Computed values

r2SCAN predicts that Ti at the Sn position (Ti(Sn)) in L12 Pt3Sn (1/8 substitution) has a density of states within about 0.4 eV of the Fermi level of 0.337 states/eV per atom.